r²SCAN+rVV10 gives one Se atom on a free-standing graphene sheet bearing a Stone–Wales defect (at the transition state for passing through) (remark: bonds of the sheet break open; the atom heals the defect) a net spin magnetic moment μs of 0.00 μB.
DFT-HSE06 predicts that interstitial O near SiO2 on Si-strained Si0.5Ge0.5(001) (0.8 Å into the Si0.5Ge0.5 from interface 2, bonded to 2 Si at charge 0, bonded to 2 Si at charge -2) (remark: one site in one model; the defect moves or rebonds away from this site; its depth differs with its charge) has a M_tot (spin) for charge state -2 of 0.00 μB, a closest-neighbor bond length of the O atom, to Si, charge state -2 of 1.619 Å and an intrinsic atomic orbital (IAO) partial charge of O in charge state -2 of -0.90 e.
DFT-HSE06 predicts that interstitial O near the interface of HfO2/SiO2 on Si(001) (0.1 Å into the amorphous SiO2 from interface 2, the first interface of SiO2 with HfO2, bonded to 1 Hf + 1 O + 1 Si at charge 0, bonded to 1 Hf + 1 Si at charge -2) (remark: one site in one model; its depth differs with its charge) has a M_tot (spin) for charge state -1 of 1 μB, a closest-neighbor bond length of the O atom, to Si, charge state -1 of 1.631 Å, an intrinsic atomic orbital (IAO) partial charge of O in charge state -1 of -0.57 e and a Hirshfeld spin on the main spin-bearing atom, O, q = -1 of 0.73 μB.
DFT-HSE06 gives an O vacancy with added N near the interface of nitrided SiO2 on the polar faces of 4H-SiC (0.9 Å into the amorphous SiO2 from interface 1, the Si face, (0001), of 4H-SiC against nitrided SiO2) (remark: one site in one model; its rebonding leaves an atom further out short of a bond) a M_tot (spin) for charge state +1 of 0.00 μB, a closest-neighbor bond length of the N atom, to C, charge state +1 of 1.572 Å and an intrinsic atomic orbital (IAO) partial charge of N in charge state +1 of -0.81 e.
DFT-HSE06 predicts that a free-standing 2H-WS2 monolayer containing F_S next to V_S in the opposite S sublayer (remark: the same atoms are lower as another defect; such sites, shapes and spins missed their lab check) has a total spin moment, charge state +1 of 0.0 μB, a minimum F–W distance for defect charge +1 of 2.18 Å, an atomic charge of F by Bader partitioning, total charge +1 of -0.72 e, a total spin moment, charge state 0 of 1 μB, a minimum F–W distance for defect charge 0 of 2.17 Å and an atomic charge of F by Bader partitioning, total charge 0 of -0.73 e.
DFT-HSE06 predicts that a V_N–Cl pair near the Al2SiO5/GaN(0001) heterointerface (1.5 Å into the GaN from interface 1, the Ga face, (0001), of GaN against Al2SiO5) (remark: one site in one model) has a M_tot (spin) for charge state +2 of 0.00 μB, a closest-neighbor bond length of the Cl atom, to Ga, charge state +2 of 2.315 Å and an intrinsic atomic orbital (IAO) partial charge of Cl in charge state +2 of 0.02 e.
DFT-HSE06 gives a Ga-site vacancy with H added, near the interface of Al2O3 on In0.5Ga0.5As(001) terminated by As (5.4 Å into the In0.5Ga0.5As from interface 1, the upper As-terminated (001) face of In0.5Ga0.5As against Al2O3) (remark: one site in one model) a M_tot (spin) for charge state +1 of 1 μB, a closest-neighbor bond length of the H atom, to As, charge state +1 of 1.523 Å, an intrinsic atomic orbital (IAO) partial charge of H in charge state +1 of 0.01 e and a Hirshfeld spin on the main spin-bearing atom, As, q = +1 of 0.26 μB.
DFT-HSE06 gives an N vacancy near the interface of Al0.5Ga0.5N strained in-plane to the GaN(0001) lattice (4.1 Å into the Al0.5Ga0.5N from interface 2, the N face, (000-1), of GaN against Al0.5Ga0.5N, at a site bonded to 2 Al + 2 Ga) (remark: one site in one model) a M_tot (spin) for charge state 0 of 1 μB, a shortest distance between neighboring atoms across the vacancy, Al-Ga, charge state 0 of 2.96 Å and a Hirshfeld spin on the main spin-bearing atom, Ga, q = 0 of 0.25 μB.
DFT-HSE06 predicts that interstitial-type O defect near the boundary of non-crystalline HfO2 on non-crystalline InGa3Zn2O8 (0.0 Å into the amorphous HfO2 from interface 2, bonded to 2 O at charge +2, bonded to 2 Hf + 1 In + 1 Zn at charge -2) (remark: one site in one model; its depth differs with its charge) has a M_tot (spin) for charge state +1 of 1 μB, a shortest bond length of the O atom, to O, charge state +1 of 1.290 Å, an intrinsic atomic orbital (IAO) partial charge of O in charge state +1 of -0.34 e and a Hirshfeld spin on the main spin-bearing atom, O, q = +1 of 0.48 μB.
DFT-HSE06 predicts that C substituting for O, with H added, near the a-HfO2/a-InGaZnO4 interface (6.1 Å into the amorphous InGaZnO4 from interface 1) (remark: one site in one model; the passivant doesn't stay bonded at the defect; its depth differs with its charge) has a M_tot (spin) for charge state +7 of 0.00 μB.
DFT-HSE06 predicts that N substituting for O, with F added, near the a-SiO2/a-InGaZnO4 interface (3.0 Å into the amorphous InGaZnO4 from interface 1) (remark: one site in one model) has a M_tot (spin) for charge state -2 of 0.00 μB.
DFT-HSE06 gives interstitial H near the interface of amorphous HfO2 on amorphous In2O3 (2.1 Å into the amorphous HfO2 from interface 1, bonded to 1 O at charge +1, bonded to 2 Hf + 1 In at charge -1) (remark: one site in one model; its depth differs with its charge) a M_tot (spin) for charge state -1 of 0.00 μB, a closest-neighbor bond length of the H atom, to In, charge state -1 of 1.932 Å and an intrinsic atomic orbital (IAO) partial charge of H in charge state -1 of -0.26 e.